Calculated properties

Compound; Space group; Functional; Theoretical band-gap energy [eV]
La2Au6Zn; P-3m1; HISS; 0.00